Calculated properties

Compound & Space group & Case & measured & Functional & Remark & Result \\
\hline
β-InSe & P63/mmc & - & InSe (phase not stated): formation enthalpy = -118 kJ/mol (powder, 298.15 K, uncertainty 13 kJ/mol, auxiliary data not documented, oxygen combustion calorimetry) & DFT-LDA & - & heat of formation -0.47 eV per atom \\
cesium chromium iron chloride Cs2CrFeCl6 & C2/m & - & - & SevenNet-l3i5 (machine-learned potential) & - & shear modulus (VRH average) 4.47 GPa; aggregate Young's modulus Y (VRH) 12.45 GPa; highest Gamma-point phonon wavenumber of the calculated cell 244.3 cm^-1; isotropic Poisson ratio (VRH) 0.394; longitudinal wave speed c_L in a polycrystal 2.720 km/s; polycrystalline transverse sound velocity 1.139 km/s \\
In4GaSb2As3 & Cm & - & - & DFT (PBEsol) & - & heat of formation -0.15 eV per atom \\
InSb3Se3Te3 & Cm & sheet, 2 layers & - & PBE+D3(BJ) & doubtful & E_vac − E_CBM 4.97 eV \\